Simulation summary

With PET-MAD-S 1.6 (machine-learned potential), we obtain for NaCs3Se (Pm-3m, No. 221) a formation enthalpy of -0.67 eV atom⁻¹.
Calculations on W2NbB6 (R-3m, No. 166) with DFT (PBEsol) yield a formation enthalpy of -0.37 eV atom⁻¹.
With PET-OMAD-S (machine-learned potential), we obtain for Al2GaInSb2As2 (Cm, No. 8) a formation enthalpy of -0.19 eV atom⁻¹.
With DFT-LDA, we obtain for NiIrMo2 (P4/mmm, No. 123) a formation enthalpy of -0.17 eV atom⁻¹.